First-principles data

According to SCAN, a neutral Mg_Al center in Mg2TaAlB8 (P6/mmm, #191) (48-atom supercell) has a density of states within about 0.4 eV of the Fermi energy of 0.157 states/eV per atom.

At the EV93 level, a neutral V_Ir center in Zr2IrCo3 (R-3m, #166) (24-atom supercell) shows a density of states within about 0.4 eV of the Fermi energy of 1.234 states/eV per atom, a spin polarization around the Fermi energy of -25.95 %, a total magnetization of the cell of 7.652 μB and a maximum site-projected spin moment of 0.967 μB.

At the DFT-PBEsol level, a neutral V_Ir center in Ti3Ir (Immm, #71) (36-atom supercell) shows a density of states within about 0.4 eV of the Fermi energy of 1.064 states/eV per atom.

According to r2SCAN-L, a neutral Si vacancy (next to 5 Si, 2 Ti, 2 W and 1 Zr) in ZrTiW2Si8 (C222) (24-atom cell) has a density of states within about 0.4 eV of the Fermi energy of 0.326 states/eV per atom.

At the hybrid DFT (HSE06) level, an Al_Ge center in Pd6Ge2As (P31m, #157) (1 out of 12) (remark: doubtful) shows a density of states within about 0.4 eV of the Fermi energy of 0.184 states/eV per atom.

At the DFT (r2SCAN) level, a neutral Cu_Ge center in CuAlGe (F-43m, #216) (24-atom supercell) shows a density of states within about 0.4 eV of the Fermi energy of 0.264 states/eV per atom.

At the DFT-PBEsol level, a neutral V_In center in Ca5Cu2In (Fmmm, #69) (32-atom supercell) shows a density of states within about 0.4 eV of the Fermi energy of 0.728 states/eV per atom.

At the DFT-PBEsol level, a neutral Zr_i center in HfZr3N2 (P-3m1, #164) (36-atom supercell) shows a density of states within about 0.4 eV of the Fermi energy of 0.687 states/eV per atom.

According to DFT-PBEsol, a Ta_Nb center in TiNbCo4Ag2 (P-4m2, #115) (1 out of 4) has a density of states within about 0.4 eV of the Fermi energy of 0.731 states/eV per atom, a spin polarization around the Fermi energy of -31.06 %, a total magnetization of the cell of 2.751 μB and a maximum site-projected spin moment of 0.348 μB.

According to DFT (r2SCAN), a neutral Ti_Nb center (site 2 of 5) in TiNb14Al (P4/mmm, #123) (32-atom supercell) has a density of states within about 0.4 eV of the Fermi energy of 1.189 states/eV per atom.

According to DFT-PBEsol, an Ag_Ru center (site 11 of 11) in Ru11Rh3 (P3m1, #156) (with 3.03% silver) has a density of states within about 0.4 eV of the Fermi energy of 0.915 states/eV per atom.

According to HISS, Ru5Pt7 (Cm, #8) has a density of states within about 0.4 eV of the Fermi energy of 0.659 states/eV per atom.

At the WC level, V substituting for Ti (site 1 of 2) in Ti3Ni13 (P-6m2) (16.7% V) shows a density of states within about 0.4 eV of the Fermi energy of 1.096 states/eV per atom, a spin polarization around the Fermi energy of -14.41 %, a total magnetization of the cell of 2.915 μB and a maximum site-projected spin moment of 0.438 μB.

According to MVS, CaCu6Sb4 (P3, #143) has a density of states within about 0.4 eV of the Fermi energy of 0.355 states/eV per atom.

At the DFT-PBEsol level, a neutral V_In center (next to 3 S) in In6Se3S2 (C2/m, #12) (33-atom supercell) (remark: doubtful) shows a density of states within about 0.4 eV of the Fermi energy of 0.329 states/eV per atom.

At the DFT (r2SCAN) level, Ti2NbSi6 (C222, #21) shows a density of states within about 0.4 eV of the Fermi energy of 0.305 states/eV per atom.

According to hybrid DFT (HSE06), Y2NiAs2 (P63/mmc, #194) has a density of states within about 0.4 eV of the Fermi energy of 0.197 states/eV per atom.

According to r2SCAN+rVV10, LaCu2Sb2S2O4 (Fmmm, #69) has a density of states within about 0.4 eV of the Fermi energy of 0.352 states/eV per atom.

At the DFT (r2SCAN) level, a Ni_Pt center (site 1 of 3) in Sr2Pt4Ga3As (C222, #21) (1 out of 12) (remark: doubtful: the cells may differ in a second way, such as a distortion that only some of them made, so their differences needn't come from the stated change) shows a density of states within about 0.4 eV of the Fermi energy of 0.406 states/eV per atom.

At the DFT (r2SCAN) level, a neutral In_Cu center (site 2 of 2) in Cu6Zn6In (C2/m, #12) (26-atom supercell) shows a density of states within about 0.4 eV of the Fermi energy of 0.203 states/eV per atom.

According to DFT (r2SCAN), a S_Se center in In3Se4 (P-43m, #215) (1 out of 16) has a density of states within about 0.4 eV of the Fermi energy of 0.340 states/eV per atom.

At the hybrid DFT (HSE06) level, an Y_Ca center in Ca2MgCu4Si3 (C222, #21) (1 out of 6) shows a density of states within about 0.4 eV of the Fermi energy of 0.339 states/eV per atom.

At the hybrid DFT (HSE06) level, Zr3NbC4 (Cmmm, #65) shows a density of states within about 0.4 eV of the Fermi energy of 0.181 states/eV per atom.

According to DFT-PBEsol, a neutral V_Ge center (next to 4 Sn) in Sn2SiGe3 (I-4m2, #119) (30-atom supercell) has a density of states within about 0.4 eV of the Fermi energy of 0.192 states/eV per atom.

According to DFT-PBEsol, a Ge_Ga center (site 2 of 2) in CrRh4CuGa2 (P4/mmm, #123) (1 out of 8) has a density of states within about 0.4 eV of the Fermi energy of 0.618 states/eV per atom, a total magnetization of the cell of 0.048 μB, a maximum site-projected spin moment of 2.382 μB and a spin polarization around the Fermi energy of -1.89 %.

According to hybrid DFT (HSE06), a Cd_Nb center in delta′-niobium nitride (1 out of 18) has a density of states within about 0.4 eV of the Fermi energy of 0.205 states/eV per atom.

According to hybrid DFT (HSE06), a neutral H interstitial in Mg14NbCu (P-6m2) (48-atom cell) has a density of states within about 0.4 eV of the Fermi energy of 0.384 states/eV per atom.

According to r2SCAN+rVV10, a Cd_Co center in full-Heusler FeCo2Ge (1 out of 16) has a density of states within about 0.4 eV of the Fermi energy of 0.323 states/eV per atom, a spin polarization around the Fermi energy of -8.77 %, a total magnetization of the cell of 47 μB and a maximum site-projected spin moment of 3.170 μB.

At the hybrid DFT (HSE06) level, a neutral Cu interstitial in Mg2VIn3S8 (R-3m) (28-atom cell) shows a density of states within about 0.4 eV of the Fermi energy of 0.026 states/eV per atom, a spin polarization around the Fermi energy of 99.87 %, a total magnetization of the cell of 5 μB and a maximum site-projected spin moment of 2.517 μB.

According to r2SCAN+rVV10, Nb4GeSe8 (P-1) has a density of states within about 0.4 eV of the Fermi energy of 0.490 states/eV per atom.

According to DFT-PBEsol, a neutral Ir_Pt center in La8RuIrPt2 (P2/m, #10) (24-atom supercell) has a density of states within about 0.4 eV of the Fermi energy of 0.991 states/eV per atom.

At the DFT-PBEsol level, CaScIn6 (P4/mmm, #123) shows a density of states within about 0.4 eV of the Fermi energy of 0.475 states/eV per atom.